Relaxed structures from a DFT study of S at the Σ5 (210)[001] symmetric tilt grain boundary in fcc Au

They can include metastable forms and reference structures, such as a clean host or a free molecule. Learned potentials proposed many of the starting structures, and made any amorphous part.

A slab (Au116S), relaxed in r2SCAN with the first 14 atoms held:
117
Lattice="8.249 0 0 0 9.2226 0 0 0 39.73" pbc="T T F"
Au 5.315 1.647 18.042
Au 1.077 1.665 17.986
Au 7.352 6.333 17.99
Au 7.306 3.704 18.808
Au 3.163 5.833 18.756
Au 1.633 8.233 18.85
Au 4.664 8.226 18.871
Au 1.645 3.607 19.847
Au 4.696 3.619 19.857
Au 7.263 8.276 19.896
Au 3.159 1.224 19.983
Au 7.235 1.705 20.655
Au 1.012 6.257 20.672
Au 5.258 6.273 20.717
S 1.143 2.744 5.527
Au 1.133 0.504 6.249
Au 3.088 2.753 7.005
Au 7.444 2.76 7.006
Au 1.139 7.224 7.189
Au 5.265 4.301 7.887
Au 3.215 8.999 7.911
Au 7.309 8.992 7.906
Au 1.142 4.599 7.991
Au 5.266 1.58 8.364
Au 3.354 6.229 8.629
Au 7.175 6.227 8.629
Au 1.142 1.703 8.976
Au 5.264 8.132 9.567
Au 3.221 3.569 9.763
Au 7.309 3.566 9.77
Au 1.137 8.173 9.828
Au 3.308 0.837 10.616
Au 7.217 0.837 10.611
Au 5.266 5.455 10.634
Au 1.139 5.46 10.683
Au 3.235 7.288 11.516
Au 7.292 7.293 11.533
Au 1.147 2.687 11.615
Au 5.258 2.694 11.593
Au 3.218 4.529 12.51
Au 7.307 4.535 12.507
Au 1.129 9.137 12.463
Au 5.264 9.121 12.463
Au 3.204 1.749 13.421
Au 7.315 1.765 13.39
Au 1.135 6.363 13.414
Au 5.262 6.358 13.431
Au 3.203 8.176 14.268
Au 7.312 8.177 14.327
Au 1.145 3.618 14.356
Au 5.256 3.616 14.396
Au 1.079 0.832 15.181
Au 5.31 0.832 15.217
Au 7.318 5.429 15.282
Au 3.198 5.49 15.327
Au 7.317 2.664 16.182
Au 3.209 2.758 16.215
Au 1.168 7.269 16.207
Au 5.227 7.275 16.244
Au 3.182 0.046 16.848
Au 7.321 9.06 17.136
Au 1.222 4.53 17.151
Au 5.158 4.567 17.19
Au 1.154 9.144 21.529
Au 7.259 4.433 21.582
Au 5.12 9.13 21.56
Au 3.145 4.645 21.865
Au 1.095 2.648 22.455
Au 5.172 2.646 22.479
Au 7.274 7.252 22.537
Au 3.122 7.36 22.499
Au 3.132 0.876 23.342
Au 7.268 0.811 23.38
Au 1.027 5.428 23.505
Au 5.258 5.433 23.52
Au 1.082 8.208 24.35
Au 5.197 8.204 24.347
Au 3.139 3.566 24.448
Au 7.267 3.555 24.385
Au 1.09 1.735 25.251
Au 5.195 1.737 25.255
Au 3.142 6.348 25.292
Au 7.272 6.353 25.351
Au 7.267 9.137 26.138
Au 3.145 9.125 26.175
Au 1.07 4.5 26.265
Au 5.223 4.5 26.269
Au 7.274 2.664 27.134
Au 1.109 7.271 27.129
Au 5.186 7.273 27.128
Au 3.147 2.672 27.175
Au 5.212 0.85 28.008
Au 1.089 0.851 28.01
Au 3.151 5.374 28.098
Au 7.274 5.369 28.158
Au 7.275 8.171 28.876
Au 3.148 8.183 28.996
Au 1.102 3.59 29.093
Au 5.203 3.588 29.094
Au 1.104 6.332 29.847
Au 5.194 6.332 29.846
Au 3.152 1.8 29.898
Au 7.277 1.818 29.875
Au 1.028 9.095 30.624
Au 5.272 9.097 30.621
Au 7.278 4.46 31.241
Au 1.8 4.389 31.821
Au 4.509 4.393 31.833
Au 3.155 6.886 31.919
Au 0.413 2.13 32.389
Au 5.892 2.128 32.388
Au 5.913 6.662 32.544
Au 0.397 6.661 32.55
Au 3.153 2.128 32.718
Au 7.278 9.013 32.833
Au 1.792 8.994 33.259
Au 4.513 8.994 33.258

A slab (Au116S), relaxed in r2SCAN with the first 14 atoms held:
117
Lattice="8.249 0 0 0 9.2226 0 0 0 39.73" pbc="T T F"
Au 5.315 1.647 18.042
Au 1.077 1.665 17.986
Au 7.352 6.333 17.99
Au 7.306 3.704 18.808
Au 3.163 5.833 18.756
Au 1.633 8.233 18.85
Au 4.664 8.226 18.871
Au 1.645 3.607 19.847
Au 4.696 3.619 19.857
Au 7.263 8.276 19.896
Au 3.159 1.224 19.983
Au 7.235 1.705 20.655
Au 1.012 6.257 20.672
Au 5.258 6.273 20.717
S 5.266 3.318 5.947
Au 1.139 0.719 6.387
Au 3.243 2.486 6.979
Au 7.291 2.501 6.996
Au 1.136 7.259 7.107
Au 1.141 4.528 7.811
Au 5.271 4.642 7.909
Au 3.279 8.987 7.882
Au 7.247 8.99 7.878
Au 3.19 6.303 8.726
Au 7.341 6.304 8.732
Au 1.142 1.893 8.838
Au 5.264 1.577 8.86
Au 5.265 8.072 9.612
Au 3.243 3.596 9.71
Au 7.292 3.596 9.732
Au 1.139 8.198 9.792
Au 3.179 0.827 10.633
Au 7.347 0.824 10.633
Au 5.264 5.433 10.606
Au 1.142 5.424 10.676
Au 3.222 7.268 11.546
Au 1.147 2.682 11.59
Au 5.254 2.673 11.577
Au 7.305 7.275 11.561
Au 5.263 9.117 12.433
Au 3.206 4.516 12.506
Au 7.319 4.524 12.506
Au 1.133 9.124 12.48
Au 3.209 1.738 13.433
Au 7.309 1.757 13.395
Au 1.137 6.349 13.443
Au 5.261 6.341 13.416
Au 3.207 8.172 14.271
Au 7.316 8.169 14.327
Au 1.144 3.604 14.351
Au 5.254 3.604 14.36
Au 1.075 0.829 15.193
Au 5.312 0.82 15.214
Au 7.311 5.419 15.286
Au 3.206 5.488 15.339
Au 7.309 2.663 16.18
Au 3.214 2.761 16.206
Au 1.173 7.265 16.22
Au 5.233 7.274 16.232
Au 3.186 0.049 16.851
Au 7.319 9.057 17.137
Au 1.222 4.524 17.153
Au 5.163 4.559 17.182
Au 1.154 9.146 21.529
Au 7.26 4.434 21.582
Au 5.12 9.13 21.559
Au 3.146 4.647 21.864
Au 1.095 2.65 22.456
Au 5.172 2.648 22.478
Au 7.273 7.254 22.538
Au 3.123 7.361 22.498
Au 3.131 0.878 23.342
Au 7.269 0.811 23.382
Au 1.026 5.43 23.505
Au 5.259 5.434 23.521
Au 1.082 8.209 24.349
Au 5.197 8.206 24.348
Au 3.14 3.567 24.448
Au 7.268 3.556 24.384
Au 1.091 1.737 25.252
Au 5.195 1.737 25.253
Au 3.143 6.35 25.291
Au 7.273 6.354 25.35
Au 7.266 9.138 26.14
Au 3.146 9.127 26.175
Au 1.072 4.502 26.265
Au 5.224 4.501 26.268
Au 7.274 2.665 27.134
Au 1.11 7.273 27.127
Au 5.188 7.275 27.129
Au 3.15 2.674 27.176
Au 1.09 0.853 28.011
Au 5.212 0.851 28.008
Au 3.153 5.376 28.098
Au 7.274 5.37 28.155
Au 7.276 8.174 28.878
Au 3.151 8.184 28.997
Au 1.103 3.591 29.094
Au 5.204 3.589 29.095
Au 1.103 6.334 29.844
Au 5.198 6.333 29.847
Au 3.152 1.799 29.899
Au 7.278 1.819 29.876
Au 1.03 9.097 30.625
Au 5.274 9.098 30.623
Au 7.276 4.466 31.24
Au 1.799 4.396 31.822
Au 4.508 4.399 31.834
Au 3.153 6.893 31.916
Au 0.413 2.135 32.388
Au 5.89 2.134 32.386
Au 0.395 6.669 32.546
Au 5.911 6.669 32.547
Au 3.152 2.135 32.719
Au 7.276 9.02 32.836
Au 1.79 9.001 33.262
Au 4.511 9.001 33.261

A slab (Au115S), relaxed in r2SCAN with the first 14 atoms held:
116
Lattice="8.249 0 0 0 9.2226 0 0 0 39.73" pbc="T T F"
Au 5.315 1.647 18.042
Au 1.077 1.665 17.986
Au 7.352 6.333 17.99
Au 7.306 3.704 18.808
Au 3.163 5.833 18.756
Au 1.633 8.233 18.85
Au 4.664 8.226 18.871
Au 1.645 3.607 19.847
Au 4.696 3.619 19.857
Au 7.263 8.276 19.896
Au 3.159 1.224 19.983
Au 7.235 1.705 20.655
Au 1.012 6.257 20.672
Au 5.258 6.273 20.717
S 3.183 0.982 5.564
Au 1.003 0.659 6.391
Au 3.216 2.769 7.116
Au 7.382 2.558 7.232
Au 1.17 7.247 7.207
Au 3.784 8.687 7.308
Au 7.147 8.966 7.78
Au 5.371 4.352 7.918
Au 1.136 4.532 7.905
Au 3.374 6.212 8.523
Au 7.252 6.284 8.649
Au 5.222 1.577 8.753
Au 1.181 1.748 8.967
Au 5.212 8.076 9.598
Au 3.216 3.632 9.753
Au 7.353 3.637 9.838
Au 1.141 8.223 9.776
Au 3.237 0.781 10.601
Au 7.271 0.801 10.627
Au 5.268 5.448 10.652
Au 1.148 5.493 10.676
Au 3.202 7.251 11.514
Au 7.293 7.269 11.536
Au 1.161 2.685 11.624
Au 5.245 2.653 11.557
Au 5.25 9.098 12.436
Au 3.217 4.518 12.503
Au 7.314 4.526 12.537
Au 1.133 9.129 12.451
Au 3.213 1.747 13.435
Au 7.308 1.76 13.39
Au 1.131 6.357 13.445
Au 5.255 6.356 13.447
Au 3.199 8.174 14.261
Au 7.319 8.175 14.314
Au 1.156 3.609 14.368
Au 5.252 3.602 14.372
Au 1.076 0.824 15.175
Au 5.314 0.819 15.206
Au 7.309 5.421 15.288
Au 3.202 5.484 15.339
Au 7.312 2.659 16.183
Au 3.216 2.76 16.234
Au 1.173 7.268 16.221
Au 5.227 7.277 16.243
Au 3.184 0.048 16.845
Au 7.32 9.059 17.134
Au 1.22 4.528 17.153
Au 5.162 4.566 17.188
Au 1.154 9.153 21.525
Au 7.26 4.435 21.587
Au 5.119 9.137 21.557
Au 3.145 4.646 21.863
Au 1.097 2.654 22.461
Au 5.17 2.652 22.483
Au 7.273 7.257 22.539
Au 3.123 7.361 22.477
Au 3.131 0.881 23.345
Au 7.27 0.821 23.37
Au 1.03 5.43 23.51
Au 5.255 5.435 23.525
Au 1.099 8.216 24.333
Au 5.181 8.213 24.335
Au 7.268 3.56 24.391
Au 3.143 3.569 24.456
Au 1.101 1.747 25.264
Au 5.188 1.748 25.267
Au 3.143 6.355 25.288
Au 7.274 6.358 25.34
Au 7.269 9.148 26.088
Au 3.147 9.155 26.187
Au 1.087 4.491 26.272
Au 5.212 4.493 26.276
Au 7.277 2.647 27.118
Au 1.127 7.29 27.1
Au 5.172 7.292 27.103
Au 3.152 2.658 27.275
Au 1.145 0.877 28.049
Au 5.165 0.873 28.042
Au 3.152 5.349 28.095
Au 7.276 5.386 28.101
Au 7.279 8.194 28.782
Au 3.151 8.233 28.989
Au 1.108 3.566 29.093
Au 5.199 3.563 29.093
Au 7.28 1.802 29.82
Au 1.105 6.324 29.789
Au 5.197 6.321 29.79
Au 0.981 9.043 30.594
Au 5.328 9.043 30.588
Au 7.274 4.518 31.164
Au 1.797 4.451 31.789
Au 4.499 4.455 31.795
Au 3.148 6.959 31.845
Au 0.424 2.174 32.265
Au 5.868 2.174 32.255
Au 0.389 6.731 32.493
Au 5.909 6.729 32.493
Au 3.147 2.2 32.632
Au 7.272 9.087 32.823
Au 1.792 9.079 33.196
Au 4.502 9.077 33.188

A slab (Au116), relaxed in r2SCAN with the first 14 atoms held:
116
Lattice="8.249 0 0 0 9.2226 0 0 0 39.73" pbc="T T F"
Au 5.315 1.647 18.042
Au 1.077 1.665 17.986
Au 7.352 6.333 17.99
Au 7.306 3.704 18.808
Au 3.163 5.833 18.756
Au 1.633 8.233 18.85
Au 4.664 8.226 18.871
Au 1.645 3.607 19.847
Au 4.696 3.619 19.857
Au 7.263 8.276 19.896
Au 3.159 1.224 19.983
Au 7.235 1.705 20.655
Au 1.012 6.257 20.672
Au 5.258 6.273 20.717
Au 1.141 0.773 6.456
Au 3.121 2.591 7.163
Au 7.412 2.592 7.179
Au 1.139 7.25 7.166
Au 1.145 4.523 7.824
Au 3.289 8.943 7.822
Au 7.24 8.942 7.815
Au 5.267 4.256 7.872
Au 5.263 1.524 8.639
Au 3.329 6.204 8.561
Au 7.202 6.202 8.555
Au 1.147 1.765 9.034
Au 5.268 8.058 9.57
Au 3.21 3.621 9.797
Au 7.324 3.623 9.809
Au 1.139 8.192 9.796
Au 3.273 0.799 10.638
Au 7.255 0.8 10.63
Au 5.266 5.436 10.609
Au 1.14 5.467 10.642
Au 3.224 7.247 11.5
Au 7.304 7.253 11.512
Au 5.257 2.659 11.572
Au 1.149 2.694 11.652
Au 5.265 9.089 12.444
Au 3.219 4.524 12.525
Au 7.307 4.531 12.525
Au 1.131 9.122 12.46
Au 3.211 1.739 13.438
Au 7.309 1.756 13.398
Au 5.262 6.349 13.43
Au 1.134 6.357 13.425
Au 3.203 8.165 14.256
Au 7.316 8.164 14.312
Au 1.147 3.612 14.371
Au 5.254 3.599 14.383
Au 1.077 0.821 15.18
Au 5.312 0.812 15.209
Au 7.315 5.419 15.286
Au 3.202 5.484 15.33
Au 7.31 2.655 16.186
Au 3.214 2.755 16.228
Au 1.17 7.264 16.215
Au 5.229 7.27 16.242
Au 3.183 0.04 16.843
Au 7.32 9.057 17.132
Au 1.223 4.527 17.155
Au 5.16 4.563 17.187
Au 1.153 9.148 21.529
Au 7.261 4.434 21.582
Au 5.121 9.133 21.559
Au 3.146 4.648 21.864
Au 5.172 2.65 22.478
Au 1.096 2.65 22.455
Au 7.273 7.255 22.537
Au 3.123 7.363 22.498
Au 3.132 0.879 23.34
Au 7.269 0.814 23.38
Au 1.027 5.432 23.504
Au 5.258 5.436 23.52
Au 1.082 8.212 24.35
Au 5.197 8.208 24.347
Au 3.14 3.57 24.447
Au 7.269 3.559 24.383
Au 1.091 1.741 25.25
Au 5.197 1.742 25.253
Au 3.143 6.354 25.29
Au 7.274 6.359 25.349
Au 7.267 9.143 26.138
Au 3.147 9.133 26.174
Au 1.073 4.507 26.263
Au 5.225 4.506 26.267
Au 7.276 2.672 27.133
Au 1.111 7.28 27.127
Au 5.189 7.282 27.127
Au 3.15 2.68 27.174
Au 1.092 0.861 28.01
Au 5.213 0.859 28.007
Au 3.154 5.383 28.096
Au 7.276 5.379 28.156
Au 7.277 8.182 28.875
Au 3.152 8.194 28.994
Au 1.104 3.6 29.09
Au 5.205 3.598 29.093
Au 1.108 6.342 29.843
Au 5.197 6.342 29.844
Au 3.154 1.81 29.898
Au 7.279 1.828 29.874
Au 1.03 9.104 30.623
Au 5.276 9.107 30.621
Au 7.28 4.473 31.239
Au 1.803 4.403 31.817
Au 4.512 4.407 31.831
Au 3.157 6.9 31.919
Au 0.417 2.143 32.384
Au 5.894 2.142 32.386
Au 0.399 6.676 32.543
Au 5.915 6.677 32.542
Au 3.156 2.142 32.717
Au 7.28 9.027 32.833
Au 1.794 9.01 33.259
Au 4.515 9.009 33.258

A slab (Au116), relaxed in r2SCAN with the first 14 atoms held:
116
Lattice="8.249 0 0 0 9.2226 0 0 0 39.73" pbc="T T F"
Au 5.315 1.647 18.042
Au 1.077 1.665 17.986
Au 7.352 6.333 17.99
Au 7.306 3.704 18.808
Au 3.163 5.833 18.756
Au 1.633 8.233 18.85
Au 4.664 8.226 18.871
Au 1.645 3.607 19.847
Au 4.696 3.619 19.857
Au 7.263 8.276 19.896
Au 3.159 1.224 19.983
Au 7.235 1.705 20.655
Au 1.012 6.257 20.672
Au 5.258 6.273 20.717
Au 5.272 1.152 6.309
Au 1.144 0.799 6.445
Au 3.117 2.671 7.093
Au 7.422 2.673 7.103
Au 1.144 7.27 7.121
Au 7.199 8.95 7.734
Au 3.341 8.953 7.737
Au 5.27 4.33 7.835
Au 1.148 4.542 7.793
Au 3.317 6.245 8.56
Au 7.222 6.24 8.557
Au 5.261 1.68 8.975
Au 1.146 1.827 9.001
Au 5.271 8.1 9.574
Au 1.141 8.235 9.723
Au 3.199 3.664 9.783
Au 7.333 3.659 9.794
Au 1.139 5.498 10.625
Au 5.267 5.46 10.593
Au 3.202 0.804 10.673
Au 7.323 0.802 10.664
Au 3.218 7.263 11.477
Au 7.312 7.268 11.491
Au 5.252 2.689 11.616
Au 1.148 2.721 11.654
Au 5.264 9.11 12.443
Au 3.211 4.55 12.524
Au 7.312 4.555 12.52
Au 1.132 9.119 12.462
Au 7.315 1.774 13.414
Au 1.134 6.365 13.424
Au 5.262 6.365 13.415
Au 3.202 1.756 13.46
Au 3.203 8.172 14.245
Au 7.314 8.175 14.297
Au 1.145 3.626 14.379
Au 5.25 3.615 14.375
Au 1.075 0.825 15.186
Au 5.312 0.822 15.212
Au 7.311 5.432 15.284
Au 3.204 5.496 15.334
Au 7.308 2.667 16.189
Au 3.214 2.76 16.237
Au 1.166 7.271 16.213
Au 5.233 7.278 16.237
Au 3.183 0.038 16.84
Au 7.319 9.059 17.131
Au 1.224 4.533 17.158
Au 5.161 4.567 17.185
Au 1.154 9.156 21.525
Au 7.26 4.436 21.584
Au 5.12 9.141 21.557
Au 3.144 4.65 21.862
Au 1.097 2.659 22.46
Au 5.169 2.656 22.482
Au 7.272 7.262 22.538
Au 3.123 7.366 22.477
Au 3.131 0.887 23.345
Au 7.27 0.827 23.373
Au 1.03 5.436 23.51
Au 5.254 5.442 23.526
Au 1.097 8.225 24.334
Au 5.181 8.222 24.337
Au 7.268 3.569 24.389
Au 3.143 3.578 24.456
Au 1.101 1.757 25.264
Au 5.186 1.759 25.267
Au 3.141 6.366 25.288
Au 7.274 6.37 25.338
Au 7.268 9.159 26.091
Au 3.147 9.167 26.188
Au 1.086 4.503 26.272
Au 5.211 4.505 26.276
Au 7.276 2.66 27.117
Au 1.126 7.303 27.101
Au 5.171 7.305 27.103
Au 3.15 2.672 27.276
Au 1.144 0.891 28.049
Au 5.163 0.887 28.043
Au 3.151 5.365 28.096
Au 7.275 5.4 28.099
Au 7.278 8.209 28.785
Au 3.15 8.248 28.99
Au 1.106 3.582 29.095
Au 5.198 3.58 29.093
Au 7.278 1.817 29.819
Au 1.101 6.341 29.79
Au 5.198 6.339 29.791
Au 0.982 9.06 30.595
Au 5.325 9.061 30.59
Au 7.274 4.538 31.163
Au 1.798 4.472 31.789
Au 4.5 4.475 31.796
Au 3.148 6.982 31.844
Au 0.425 2.193 32.26
Au 5.867 2.193 32.253
Au 0.389 6.752 32.494
Au 5.908 6.75 32.494
Au 3.147 2.22 32.633
Au 7.272 9.107 32.825
Au 1.792 9.1 33.199
Au 4.501 9.098 33.192

A slab (Au115S), relaxed in r2SCAN with the first 14 atoms held:
116
Lattice="8.249 0 0 0 9.2226 0 0 0 39.73" pbc="T T F"
Au 5.315 1.647 18.042
Au 1.077 1.665 17.986
Au 7.352 6.333 17.99
Au 7.306 3.704 18.808
Au 3.163 5.833 18.756
Au 1.633 8.233 18.85
Au 4.664 8.226 18.871
Au 1.645 3.607 19.847
Au 4.696 3.619 19.857
Au 7.263 8.276 19.896
Au 3.159 1.224 19.983
Au 7.235 1.705 20.655
Au 1.012 6.257 20.672
Au 5.258 6.273 20.717
S 3.183 0.976 5.564
Au 1.002 0.658 6.393
Au 3.215 2.766 7.114
Au 7.381 2.556 7.234
Au 1.171 7.245 7.209
Au 3.785 8.683 7.309
Au 7.147 8.965 7.783
Au 5.369 4.349 7.919
Au 1.137 4.53 7.905
Au 3.374 6.208 8.525
Au 7.251 6.282 8.649
Au 5.22 1.575 8.752
Au 1.18 1.747 8.968
Au 5.211 8.074 9.6
Au 3.215 3.629 9.751
Au 7.352 3.636 9.839
Au 1.139 8.222 9.777
Au 3.235 0.78 10.602
Au 7.27 0.801 10.629
Au 5.267 5.446 10.653
Au 1.147 5.491 10.677
Au 3.201 7.25 11.514
Au 7.292 7.268 11.538
Au 1.16 2.684 11.625
Au 5.244 2.652 11.558
Au 5.249 9.097 12.437
Au 3.216 4.517 12.502
Au 7.312 4.525 12.537
Au 1.132 9.128 12.452
Au 3.212 1.746 13.436
Au 7.308 1.76 13.392
Au 1.13 6.357 13.445
Au 5.253 6.355 13.448
Au 3.198 8.174 14.261
Au 7.317 8.174 14.316
Au 1.155 3.609 14.368
Au 5.251 3.601 14.373
Au 1.076 0.823 15.175
Au 5.313 0.819 15.206
Au 7.309 5.421 15.287
Au 3.201 5.484 15.339
Au 7.313 2.658 16.183
Au 3.215 2.761 16.234
Au 1.173 7.268 16.22
Au 5.226 7.276 16.245
Au 3.184 0.048 16.844
Au 7.319 9.059 17.135
Au 1.219 4.528 17.152
Au 5.161 4.565 17.189
Au 1.151 9.151 21.526
Au 7.259 4.439 21.591
Au 5.12 9.134 21.556
Au 3.144 4.655 21.859
Au 1.091 2.662 22.457
Au 5.171 2.662 22.481
Au 7.271 7.253 22.533
Au 3.121 7.363 22.496
Au 3.128 0.898 23.321
Au 7.265 0.825 23.368
Au 1.035 5.433 23.522
Au 5.242 5.436 23.538
Au 1.084 8.219 24.326
Au 5.184 8.214 24.331
Au 7.262 3.583 24.406
Au 3.136 3.581 24.455
Au 1.068 1.772 25.243
Au 5.207 1.769 25.246
Au 3.136 6.354 25.325
Au 7.266 6.355 25.328
Au 3.137 9.185 26.105
Au 7.264 9.16 26.112
Au 1.086 4.493 26.311
Au 5.194 4.495 26.315
Au 1.062 7.302 27.085
Au 5.218 7.303 27.084
Au 3.142 2.662 27.244
Au 7.264 2.701 27.172
Au 1.099 0.901 27.98
Au 5.186 0.897 27.977
Au 3.139 5.347 28.126
Au 7.267 5.372 28.126
Au 3.141 8.226 28.788
Au 7.266 8.179 28.913
Au 1.117 3.561 29.189
Au 5.166 3.564 29.188
Au 7.266 1.758 29.841
Au 1.086 6.383 29.783
Au 5.195 6.383 29.78
Au 1.149 9.101 30.52
Au 5.136 9.102 30.519
Au 3.143 4.766 31.15
Au 1.74 2.337 31.723
Au 4.543 2.34 31.723
Au 0.381 4.688 31.901
Au 5.905 4.686 31.898
Au 1.781 6.965 32.5
Au 4.506 6.966 32.502
Au 3.143 0.131 32.59
Au 7.267 2.405 32.585
Au 7.268 6.99 32.59
Au 5.892 0.111 33.148
Au 0.396 0.111 33.151

A slab (Au116), relaxed in r2SCAN with the first 14 atoms held:
116
Lattice="8.249 0 0 0 9.2226 0 0 0 39.73" pbc="T T F"
Au 5.315 1.647 18.042
Au 1.077 1.665 17.986
Au 7.352 6.333 17.99
Au 7.306 3.704 18.808
Au 3.163 5.833 18.756
Au 1.633 8.233 18.85
Au 4.664 8.226 18.871
Au 1.645 3.607 19.847
Au 4.696 3.619 19.857
Au 7.263 8.276 19.896
Au 3.159 1.224 19.983
Au 7.235 1.705 20.655
Au 1.012 6.257 20.672
Au 5.258 6.273 20.717
Au 1.143 0.78 6.456
Au 3.123 2.597 7.166
Au 7.416 2.6 7.18
Au 1.142 7.257 7.163
Au 1.148 4.53 7.823
Au 3.292 8.949 7.82
Au 7.244 8.949 7.817
Au 5.27 4.263 7.873
Au 5.266 1.53 8.638
Au 3.332 6.21 8.557
Au 7.206 6.208 8.556
Au 1.148 1.771 9.035
Au 5.27 8.064 9.569
Au 3.211 3.628 9.798
Au 7.325 3.629 9.81
Au 1.14 8.197 9.795
Au 3.274 0.805 10.637
Au 7.256 0.807 10.631
Au 5.267 5.442 10.61
Au 1.141 5.471 10.643
Au 3.225 7.252 11.497
Au 7.305 7.258 11.512
Au 5.257 2.664 11.573
Au 1.149 2.699 11.653
Au 5.266 9.094 12.445
Au 3.22 4.529 12.526
Au 7.306 4.536 12.525
Au 1.131 9.126 12.459
Au 3.211 1.744 13.438
Au 7.309 1.76 13.399
Au 1.134 6.362 13.423
Au 5.261 6.354 13.43
Au 3.203 8.169 14.256
Au 7.316 8.168 14.313
Au 1.147 3.616 14.37
Au 5.254 3.603 14.385
Au 1.078 0.824 15.179
Au 5.311 0.816 15.21
Au 7.315 5.422 15.286
Au 3.202 5.488 15.331
Au 7.311 2.657 16.187
Au 3.213 2.758 16.227
Au 1.169 7.267 16.213
Au 5.229 7.272 16.242
Au 3.183 0.042 16.843
Au 7.32 9.057 17.133
Au 1.222 4.529 17.155
Au 5.16 4.565 17.187
Au 1.154 9.147 21.532
Au 7.262 4.435 21.585
Au 5.122 9.133 21.56
Au 3.145 4.654 21.859
Au 1.094 2.652 22.455
Au 5.175 2.654 22.48
Au 7.274 7.261 22.533
Au 3.125 7.363 22.512
Au 3.133 0.887 23.335
Au 7.269 0.814 23.387
Au 1.033 5.438 23.506
Au 5.255 5.439 23.518
Au 3.141 3.568 24.438
Au 7.271 3.573 24.393
Au 1.082 8.217 24.352
Au 5.2 8.212 24.351
Au 1.07 1.749 25.251
Au 5.22 1.746 25.253
Au 3.147 6.354 25.322
Au 7.273 6.366 25.324
Au 3.146 9.146 26.137
Au 7.272 9.14 26.178
Au 1.098 4.511 26.266
Au 5.202 4.512 26.268
Au 3.153 2.674 27.15
Au 1.081 7.284 27.131
Au 5.221 7.286 27.128
Au 7.275 2.688 27.16
Au 1.09 0.865 28.01
Au 5.217 0.862 28.008
Au 7.28 5.383 28.099
Au 3.153 5.383 28.158
Au 3.154 8.19 28.895
Au 7.279 8.191 28.979
Au 1.083 3.6 29.095
Au 5.23 3.6 29.095
Au 1.08 6.345 29.846
Au 5.228 6.345 29.844
Au 3.157 1.827 29.881
Au 7.279 1.81 29.891
Au 1.135 9.115 30.627
Au 5.174 9.111 30.626
Au 3.158 4.478 31.242
Au 0.389 4.415 31.834
Au 5.93 4.413 31.825
Au 7.284 6.915 31.9
Au 1.772 2.149 32.389
Au 4.544 2.15 32.387
Au 1.792 6.685 32.547
Au 4.527 6.684 32.549
Au 7.283 2.147 32.712
Au 3.159 9.035 32.829
Au 0.394 9.015 33.267
Au 5.923 9.015 33.266

A slab (Au116), relaxed in r2SCAN with the first 14 atoms held:
116
Lattice="8.249 0 0 0 9.2226 0 0 0 39.73" pbc="T T F"
Au 5.315 1.647 18.042
Au 1.077 1.665 17.986
Au 7.352 6.333 17.99
Au 7.306 3.704 18.808
Au 3.163 5.833 18.756
Au 1.633 8.233 18.85
Au 4.664 8.226 18.871
Au 1.645 3.607 19.847
Au 4.696 3.619 19.857
Au 7.263 8.276 19.896
Au 3.159 1.224 19.983
Au 7.235 1.705 20.655
Au 1.012 6.257 20.672
Au 5.258 6.273 20.717
Au 5.277 1.127 6.305
Au 1.142 0.774 6.447
Au 3.118 2.64 7.096
Au 7.424 2.652 7.104
Au 1.145 7.244 7.124
Au 3.345 8.927 7.727
Au 7.201 8.927 7.739
Au 5.268 4.306 7.836
Au 1.152 4.518 7.799
Au 3.319 6.224 8.563
Au 7.221 6.216 8.559
Au 5.261 1.657 8.971
Au 1.145 1.804 9.003
Au 5.27 8.08 9.575
Au 1.142 8.215 9.724
Au 3.199 3.642 9.784
Au 7.333 3.637 9.796
Au 5.267 5.44 10.594
Au 1.138 5.478 10.626
Au 3.203 0.783 10.673
Au 7.322 0.782 10.665
Au 3.218 7.245 11.478
Au 7.312 7.249 11.492
Au 5.252 2.669 11.615
Au 1.149 2.703 11.656
Au 5.264 9.093 12.444
Au 3.212 4.533 12.523
Au 7.311 4.538 12.52
Au 1.132 9.101 12.463
Au 7.315 1.759 13.414
Au 1.134 6.35 13.423
Au 5.261 6.351 13.417
Au 3.202 1.742 13.46
Au 3.204 8.16 14.245
Au 7.313 8.162 14.299
Au 1.145 3.614 14.379
Au 5.251 3.602 14.375
Au 1.074 0.814 15.186
Au 5.312 0.813 15.212
Au 7.311 5.422 15.285
Au 3.204 5.487 15.333
Au 7.309 2.659 16.189
Au 3.214 2.755 16.236
Au 1.167 7.264 16.213
Au 5.232 7.271 16.239
Au 3.183 0.034 16.838
Au 7.319 9.056 17.131
Au 1.223 4.529 17.157
Au 5.16 4.562 17.186
Au 1.153 9.151 21.526
Au 7.261 4.438 21.589
Au 5.123 9.137 21.556
Au 3.145 4.656 21.859
Au 1.094 2.662 22.455
Au 5.174 2.664 22.481
Au 7.273 7.254 22.532
Au 3.126 7.365 22.497
Au 3.132 0.899 23.321
Au 7.27 0.826 23.369
Au 1.04 5.434 23.523
Au 5.247 5.438 23.537
Au 1.09 8.222 24.327
Au 5.192 8.216 24.332
Au 7.27 3.584 24.404
Au 3.144 3.583 24.454
Au 1.076 1.775 25.242
Au 5.214 1.772 25.246
Au 3.144 6.357 25.325
Au 7.275 6.358 25.327
Au 3.146 9.188 26.105
Au 7.272 9.162 26.114
Au 1.096 4.495 26.312
Au 5.205 4.497 26.314
Au 1.073 7.304 27.086
Au 5.228 7.304 27.084
Au 3.152 2.665 27.245
Au 7.275 2.703 27.172
Au 1.11 0.904 27.979
Au 5.198 0.9 27.978
Au 3.152 5.351 28.125
Au 7.279 5.375 28.125
Au 3.154 8.23 28.788
Au 7.279 8.182 28.913
Au 1.132 3.565 29.189
Au 5.177 3.567 29.187
Au 7.279 1.762 29.843
Au 1.1 6.386 29.783
Au 5.208 6.386 29.781
Au 1.163 9.104 30.52
Au 5.15 9.104 30.52
Au 3.157 4.77 31.153
Au 1.755 2.339 31.72
Au 4.558 2.341 31.719
Au 0.394 4.69 31.898
Au 5.92 4.688 31.897
Au 1.795 6.968 32.5
Au 4.521 6.969 32.502
Au 3.158 0.134 32.591
Au 7.281 2.407 32.586
Au 7.283 6.992 32.592
Au 0.411 0.113 33.151
Au 5.906 0.113 33.15
